Calculated properties

Formula & Space group & Functional & Result \\
\hline
wurtzite-stannite Cu2CdSnS4 & - & r2SCAN & average self-force constant of Cu 57 N/m; average self-force constant of Cd 91 N/m; average self-force constant of Sn 208 N/m; average self-force constant of S 136 N/m \\
K3MoO(SH)S3 & No. 31 & r2SCAN+rVV10 & average self-force constant of K 33 N/m; average self-force constant of Mo 633 N/m; average self-force constant of O 256 N/m; average self-force constant of H 139 N/m; average self-force constant of S 144 N/m \\
Ba2La2Mn4O11 & No. 65 & r2SCAN+U & average self-force constant of Ba 105 N/m; average self-force constant of La 166 N/m; average self-force constant of Mn 310 N/m; average self-force constant of O 148 N/m \\
YHSe & No. 187 & r2SCAN & average self-force constant of Y 159 N/m; average self-force constant of H 61 N/m; average self-force constant of Se 120 N/m \\
Ti(SO4)2 & R3 & r2SCAN & average self-force constant of Ti 368 N/m; average self-force constant of S 1179 N/m; average self-force constant of O 368 N/m \\
Mg2MnWO6 & No. 146 & r2SCAN+U & average self-force constant of Mg 165 N/m; average self-force constant of Mn 154 N/m; average self-force constant of W 656 N/m; average self-force constant of O 224 N/m \\
Pt3Ge2 & Pnma & r2SCAN & average self-force constant of Pt 139 N/m; average self-force constant of Ge 132 N/m \\
Ag2GeSeS2 & No. 36 & r2SCAN & average self-force constant of Ag 44 N/m; average self-force constant of Ge 216 N/m; average self-force constant of Se 113 N/m; average self-force constant of S 136 N/m \\